| formula | space group | system | functional | remark | result |
|---|---|---|---|---|---|
| B2 TiRu | - | - | PBEsol | - | density of states N(E) averaged over approximately E_F ± 0.4 eV 0.285 states/eV per atom |
| rhombohedral Fe6ZrGe4 | No. 166 | (0001) slab, 13.1 Å film | r2SCAN | not the ground state | net magnetization 1.51 μB per atom |